Computed values

We ran DLPNO-CCSD(T)/CBS//B3LYP-D4 plus ωB97M-V/SMD solvation on the aqueous cleavage of the Si-N bond of Si(NH2)3-NH2 (a cluster model of silicon nitride) by HF (1 further explicit water, etchant at 1 mol/L, associative path) (remark: this method missed its lab check) and found that its G(reactant complex) − G(separated reactants) at 25 °C is 7.9 kJ mol⁻¹, its G_rel of the 1st TS (forming Si–F bond, 25 °C, zero at separated reactants) is 20.8 kJ mol⁻¹, its free-energy difference at 25 °C (first intermediate, an adduct, minus separated reactants) is -48.9 kJ mol⁻¹, its relative free energy at 25 °C of the adduct formed as the second intermediate, with the sum of the isolated reactants set to zero is -48.7 kJ mol⁻¹, its Gibbs free energy change ΔG on going from the separated reactants to the second TS (Si–N scission) at 25 °C is -31.4 kJ mol⁻¹ and its G_rel of the product complex (25 °C, reference: infinitely separated reactants) is -93.3 kJ mol⁻¹.

When Sr on La's site next to a vacancy of O in hexagonal La2O3 (P-3m1) (charge 0, spin 1/2, on the O site with 6 La at a mean 2.73 Å, about Cs symmetry, nucleus: La with 7 O at 2.35 to 2.73 Å, 3.82 Å from the atom with the most spin, mean of 2 alike) is calculated with r²SCAN on HSE06 geometries, the site spin magnetisation (Voronoi-cell integration) is 0.001 electrons.

We ran PBEsol on HSE06 geometries on Mo_Ga in β-Ga2O3 (#12) (charge +1, spin 1, on the Ga site with 6 O at a mean 2.00 Å, about C1 symmetry, nucleus: Ga with 4 O at 1.83 to 1.85 Å, 3.38 Å from the atom with the most spin) and found that its e²qQ/h for ⁶⁹Ga is 15.0 MHz and its site spin magnetisation (Voronoi-cell integration) is 0.008 electrons.

We ran HSE06 on interstitial Na in Ga3AlP4 (P-43m) (an ordered alloy) and found that its shortest Na–Ga bond length, q = +1 is 2.56 Å.

When an unsupported w-ZnO(0001) film (P6_3mc, 6 cation layers) (cell: 2×2, cell area: 36 Å², adsorbates per cell: 4 × (F⁻ on positive face + H⁺ on negative face)) is calculated with r²SCAN+rVV10 (remark: not checked against measurements; the relaxation didn't fully converge; without spin, though a triplet is lower in r2SCAN+rVV10), the out-of-plane distance between metal-ion layers 1 and 2, numbered from the positively poled face is 2.846 Å, the out-of-plane distance between metal-ion layers 2 and 3, numbered from the positively poled face is 2.656 Å, the out-of-plane distance between metal-ion layers 3 and 4, numbered from the positively poled face is 2.614 Å, the out-of-plane distance between metal-ion layers 4 and 5, numbered from the positively poled face is 2.611 Å and the out-of-plane distance between metal-ion layers 5 and 6, numbered from the positively poled face is 2.605 Å.

We ran PBEsol on Bi at the Σ11 (332)[1-10] symmetric tilt grain boundary in bcc Mo (solute coverage of one atom per 0.93 nm²) (remark: only its sign in r2SCAN was checked against measurements) and found that its Rice-Wang ΔW_sep per solute, most favorable free-surface site on either side of the fracture (< 0 embrittling) is -3.15 eV.

We ran HSE06 on r²SCAN geometries on an O atom (neighbours Ga at 1.85 Å (which has 3 O), Ga at 1.91 Å (4 O), Ga at 2.04 Å (5 O); 2.05 Å from the defect) at an O vacancy with one H 2.0 Å away (charge 0; as H on metal; the missing O was bonded to 2 Ga and 1 Zn; the metals nearest to the vacant site are Ga at 1.6 Å, Zn at 2.1 Å, Ga at 2.3 Å, Ga at 3.1 Å and Zn at 3.1 Å) in a-InGaZnO (In:Ga:Zn = 1:2:1) (remark: not checked against measurements; a learned potential made the glass; this form is never the stable one in HSE06) and found that its ¹⁷O a_iso is -34.8 MHz, its smallest-magnitude principal component of the oxygen-17 hyperfine interaction is -26.0 MHz, its ¹⁷O hyperfine principal value (intermediate in magnitude) is -26.6 MHz and its largest-magnitude principal value of the ¹⁷O hyperfine tensor is -51.9 MHz.

We ran r²SCAN+rVV10//rev-vdW-DF2 on the reaction Al(N(CH3)2)F2* → Al(N(CH3)2)F* + F* on Al-terminated D023-ZrAl3(110) (remark: this method puts whole depositions too far uphill) and found that its reaction energy with each species adsorbed separately is 0.32 eV.

When the reaction N-H* + BCl3 → N-BCl2* + HCl (first ligand exchange) on TiN(111) capped by a complete NH layer occupying the next N layer's sites (surface supercell of 0.93 nm²) is calculated with transition-state theory on r²SCAN+rVV10 (remark: this method missed its lab check on barriers), the log10(k/s⁻¹) from the adsorbed state at 400 °C is 8.2.

When Sn diffusion along the [1-210] symmetric tilt boundary with a (10-11) boundary plane in hcp Ru is calculated with r²SCAN (remark: this method missed its lab check), the segregation energy relative to the most stable site in bulk Ru (negative = favourable) is -0.23 eV.

We ran HSE06 on near-interfacial V_O in an amorphous HfO2/Al2O3 bilayer, both layers amorphous (at a depth of 0.1 Å in amorphous Al2O3 from interface 1, with 1 Al and 2 Hf nearest neighbors) (remark: one site in one model; a nearby site is lower; a lower state of another sort isn't counted; this method missed its lab check) and found that its disproportionation energy U_eff for 2 D^q → D^(q+1) + D^(q−1), q = 0 is 0.96 eV.

We ran HSE06 on Rh_Al in ordered In0.25Al0.75As (#215) (ordered alloy) (remark: less sure for a partly filled d or f shell) and found that its ε(+/0) − Ev is 0.49 eV, its Ec − ε(+/0) is 1.66 eV, its ε(0/-) − Ev is 1.10 eV, its Ec − ε(0/-) is 1.05 eV, its ε(-/2-) − Ev is 1.78 eV and its Ec − ε(-/2-) is 0.37 eV.

We ran r²SCAN on Y,V-codoped polar orthorhombic Hf0.5Zr0.5O2 (Pca2₁) with 9.38% Y and 9.38% V on the cation sites (at zero stress, single quasirandom Hf13Zr13Y3V3O64 supercell without domain walls, tensor axes: 1 long axis, 3 along P (P = 0 in fluorite)) (remark: not checked against measurements; the polar phase is strongly distorted; functionals disagree widely) and found that its piezoelectric stress constant e33 is -1.36 C m⁻².

When the removal of one surface atom as SrF2(g) on reconstructed SrO-terminated tetragonal SrTiO3(001) after hydroxylation, with bridging OH on two Sr and lattice OH, carrying 1.7 adsorbed HF per nm² (cell area 1.21 nm²) is calculated with RPBE//r²SCAN+rVV10 (remark: not checked against measurements; an upper bound), the E_rem, lowest value among the sites found, any ligands sourced from the surface is 2.90 eV.

We ran optB88-vdW//rev-vdW-DF2 on the dissociation of AlH(CH3)2* into AlH(CH3)* and CH3* on the Al-terminated RuAl(100) slab precovered by PF3 at 1.9 per nm² (A = 1.07 nm²) (remark: this method puts whole depositions too far uphill; it may split as it lands) and found that its reaction energy with each species adsorbed separately is 0.42 eV.

We ran r²SCAN + one-dimensional multiphonon theory with HSE06 coupling on the Va_N–C_N pair in beta-Si3N4 (on N bonded to 3 Si at 1.73 Å on average and N bonded to 3 Si at 1.74 Å on average, magnetization 0 μB per cell at charge 0 and 1 μB per cell at charge -1) (remark: from an extrapolated curve; such values missed their lab check badly, and real capture can be far faster) and found that its direct multiphonon electron capture cross-section at 300 K, charge state 0 is 5.3e-16 cm².

When Mg,Ta-codoped polar orthorhombic Hf0.5Zr0.5O2 (Pca2₁) with 6.25% Mg and 12.5% Ta on the cation sites (σ = 0, Hf13Zr13Ta4Mg2O64 SQS (one configuration), homogeneous P reversal through Pbcm, O anions traversing the metal planes) is calculated with r²SCAN+rVV10, the saddle-point volume per cation site is 32.31 Å3 and the calculated VBM–CBM gap (at the transition state) is 3.57 eV.

When SiH3SiH2SiH2(ads) → SiH2SiH2(ads) + SiH3(ads) on NiSi(010) (Ni–Si termination, axis order b < a < c) is calculated with optB88-vdW//rev-vdW-DF2 (remark: the same calculation in rev-vdW-DF2 missed its lab check; an adsorbate has partly split), the activation energy from the adsorbed reactant is 0.51 eV.

We ran PBEsol on the band of the O-H stretch of OH bonded to Al (one mode per cell) at the reacting site after the step Al-O-H* + HfCl4 → Al-O-HfCl3* + HCl (earlier: AlMe3 monomer binds at O-H and loses Me as CH4, then H2O replaces the grafted group's Me with OH, releasing CH4 (twice)) on α-cristobalite SiO2(101) surface with 4.9 single silanol groups per nm² (simulation cell of 1.6 nm²) (remark: not checked against measurements; the product may have lower forms; rough, from few k-points) and found that its infrared intensity per cell, sum of the two in-plane polarizations is 38 km/mol.

We ran r²SCAN+rVV10//rev-vdW-DF2 on SiCl4* → SiCl3* + Cl* on Ru/Si-terminated CsCl-type RuSi(110) with 12.3 O/nm² preadsorbed (A = 0.97 nm²) (remark: the same calculation in rev-vdW-DF2 missed its lab check on clean surfaces' barriers; the layer has a lower arrangement that the search missed; the surface itself rearranges; counts from the reactant's rearranged layer; the search may have missed a lower arrangement of the layer; may include a further rebuilding of the surface; only an estimate, as no saddle converged; DFT didn't follow the whole path; the clean surface's value is doubtful) and found that its ETS(covered) − ETS(clean), both relative to the gas phase is 1.47 eV.

When the undoped Σ9 (221)[1-10] symmetric-tilt GB of fcc Al (0 K tensile test along the boundary normal without Poisson contraction, 80-site bicrystal, smallest width 5.6 Å, boundary separation 14 Å, cutoff energy 450 eV, strain referenced to the pristine bicrystal length, tensile positive) is calculated with r²SCAN, the normal stress σ at a strain of 30% is 9.2 GPa and the normal stress σ at a strain of 33% is 7.8 GPa.

We ran r²SCAN on Hf on Al's site next to interstitial N in wurtzite AlN (P63mc) (charge 0, Cs symmetry, local vibrational mode: the only one) and found that its KE(defect N)/KE(mode) is 0.46, its mode kinetic energy fraction on N at 1.49 Å from the defect's N is 0.45, its fractional contribution to the kinetic energy of the mode from one aluminum atom located 1.78 Å from the defect nitrogen is 0.03 and its tilt of the defect N atom's oscillation direction away from the c-axis is 75 deg.

We ran PBEsol on HSE06 geometries on the W_Hf–Ba_Hf pair in baddeleyite-type HfO2 (charge -1, spin 1/2, about C1 symmetry, nucleus: W with 6 O at 1.76 to 2.11 Å, part of the defect and with the most spin) and found that its site spin magnetisation (Voronoi-cell integration) is 0.707 electrons.

When gaseous W(PF3)4 (name: tetrakis(trifluorophosphine)tungsten) is calculated with ωB97X-D3(BJ), the length of the shortest bond between central W and ligand P is 2.215 Å, the longest center-to-ligand W–P distance is 2.338 Å, the θ_min(P–W–P) is 88 deg and the maximum P–W–P valence angle is 180 deg.